First-principles data

Calculations on trigonal CdZn5Se6 (#156) with SOGGA (remark: doubtful) yield a one-third of the trace of the high-frequency dielectric tensor of 7.594 and a static refractive index n(0) averaged over directions of 2.756.
Calculations on monoclinic HgSc2Se2Te2 (#5) (-1.5% equibiaxial strain in (001)) with PBEsol (remark: doubtful) yield a one-third of the trace of the high-frequency dielectric tensor of 8.716 and a static refractive index n(0) averaged over directions of 2.952.
With PBEsol+D3(BJ)-ATM, we obtain for orthorhombic GaAlBP3 (#44) (remark: doubtful) a one-third of the trace of the high-frequency dielectric tensor of 10.34 and a static refractive index n(0) averaged over directions of 3.215.
Calculations on tetragonal CaTaNO2 (#140) with BLYP yield a one-third of the trace of the high-frequency dielectric tensor of 7.777 and a static refractive index n(0) averaged over directions of 2.789.
Calculations on monoclinic MgBe2S3 (#9) with r2SCAN yield a one-third of the trace of the high-frequency dielectric tensor of 4.551 and a static refractive index n(0) averaged over directions of 2.133.
With r2SCAN, we obtain for monoclinic YSeF (#12) a one-third of the trace of the high-frequency dielectric tensor of 5.007 and a static refractive index n(0) averaged over directions of 2.237.
Calculations on monoclinic CsAlTe2 (#15) with GAM yield a one-third of the trace of the high-frequency dielectric tensor of 4.719 and a static refractive index n(0) averaged over directions of 2.172.
Calculations on RbKNaF3 (Imm2) with PBEsol yield a one-third of the trace of the high-frequency dielectric tensor of 1.994 and a static refractive index n(0) averaged over directions of 1.412.
Calculations on tetragonal KNaLiVTe4 (#82) with r2SCAN+D3(BJ) (remark: doubtful) yield a one-third of the trace of the high-frequency dielectric tensor of 7.890 and a static refractive index n(0) averaged over directions of 2.809.
Calculations on orthorhombic AgCNS with LDA yield a one-third of the trace of the high-frequency dielectric tensor of 4.042 and a static refractive index n(0) averaged over directions of 2.010.
With LDA, we obtain for SrO3 (Aea2) (at 15 GPa) a one-third of the trace of the high-frequency dielectric tensor of 3.366 and a static refractive index n(0) averaged over directions of 1.835.
Calculations on LaYCu2S4 (P-3m1) (+0.75% biaxial strain in the (11-20) plane) with PBEsol yield a one-third of the trace of the high-frequency dielectric tensor of 5.736 and a static refractive index n(0) averaged over directions of 2.395.
With PBEsol, we obtain for monoclinic AlGeP (#8) (remark: doubtful) a one-third of the trace of the high-frequency dielectric tensor of 11.47 and a static refractive index n(0) averaged over directions of 3.387.
With PBEsol, we obtain for CdSnO3 (P21/m) (-1.5% uniaxial strain along [010]) (remark: doubtful) a one-third of the trace of the high-frequency dielectric tensor of 4.594 and a static refractive index n(0) averaged over directions of 2.143.
With PBEsol, we obtain for orthorhombic KTe (#55) (remark: doubtful) a one-third of the trace of the high-frequency dielectric tensor of 8.204 and a static refractive index n(0) averaged over directions of 2.864.
With GAM, we obtain for trigonal NaCaLaBr6 (#143) (in the NaSrLaBr6 lattice) a one-third of the trace of the high-frequency dielectric tensor of 4.169, a static refractive index n(0) averaged over directions of 2.042 and a birefringence n_∥ − n_⊥ relative to the optic axis of 0.062.
Calculations on rocksalt-derived Mg2NbN3 (#12) with r2SCAN yield a one-third of the trace of the high-frequency dielectric tensor of 8.347 and a static refractive index n(0) averaged over directions of 2.889.
Calculations on monoclinic SrAlSiN3 (#4) with PBEsol yield a one-third of the trace of the high-frequency dielectric tensor of 4.975 and a static refractive index n(0) averaged over directions of 2.231.
Calculations on tetragonal Na2LiTaS4 (#111) with EV93 yield a one-third of the trace of the high-frequency dielectric tensor of 2.417, a static refractive index n(0) averaged over directions of 1.555 and a birefringence n_∥ − n_⊥ relative to the optic axis of 0.071.
Calculations on Li2AuCl (Fm-3m) with PBEsol (remark: doubtful) yield a one-third of the trace of the high-frequency dielectric tensor of 9.415 and a static refractive index n(0) averaged over directions of 3.068.
Calculations on rhombohedral ordered Mg0.4Zn0.6S0.2Te0.8 (#160) (+1% equibiaxial strain in (11-20)) with PBEsol (remark: doubtful) yield a one-third of the trace of the high-frequency dielectric tensor of 7.337 and a static refractive index n(0) averaged over directions of 2.709.
Calculations on Na2AuPO4 (I-42m) (on the lattice of Na2AgPO4) with r2SCAN+D3(BJ)-ATM yield a one-third of the trace of the high-frequency dielectric tensor of 3.400 and a static refractive index n(0) averaged over directions of 1.844.
With LDA, we obtain for tetragonal Rb2SeCl4I2 (#87) a one-third of the trace of the high-frequency dielectric tensor of 4.417, a static refractive index n(0) averaged over directions of 2.102 and a birefringence n_∥ − n_⊥ relative to the optic axis of 0.373.
Calculations on rhombohedral AuTaO3 (#167) with PBEsol (remark: doubtful) yield a one-third of the trace of the high-frequency dielectric tensor of 9.089 and a static refractive index n(0) averaged over directions of 3.015.
Calculations on monoclinic BiSbIn2S6 (#6) with r2SCAN yield a one-third of the trace of the high-frequency dielectric tensor of 9.108 and a static refractive index n(0) averaged over directions of 3.018.
With SG4, we obtain for orthorhombic RbAlS2 (#40) a one-third of the trace of the high-frequency dielectric tensor of 3.160 and a static refractive index n(0) averaged over directions of 1.778.
With PBEsol, we obtain for Ga2SiSe (I-42d) (+1% biaxial strain in the (100) plane) (remark: doubtful) a one-third of the trace of the high-frequency dielectric tensor of 13.37 and a static refractive index n(0) averaged over directions of 3.656.
With PBEsol, we obtain for monoclinic NaAg3Sr2S4 (#8) (remark: doubtful) a one-third of the trace of the high-frequency dielectric tensor of 6.619 and a static refractive index n(0) averaged over directions of 2.573.
Calculations on orthorhombic Mg2ZnSn3O6 (#42) with r2SCAN yield a one-third of the trace of the high-frequency dielectric tensor of 4.205 and a static refractive index n(0) averaged over directions of 2.051.
With r2SCAN+D4, we obtain for monoclinic ordered Mg0.5Cd0.5S (#7) a one-third of the trace of the high-frequency dielectric tensor of 4.835 and a static refractive index n(0) averaged over directions of 2.199.
With PBEsol, we obtain for tetragonal Ga2GeS (#122) (remark: doubtful) a one-third of the trace of the high-frequency dielectric tensor of 13.55 and a static refractive index n(0) averaged over directions of 3.681.
With LDA, we obtain for tetragonal MgAl2Se4 (#82) a one-third of the trace of the high-frequency dielectric tensor of 5.569, a static refractive index n(0) averaged over directions of 2.360 and a birefringence n_∥ − n_⊥ relative to the optic axis of 0.045.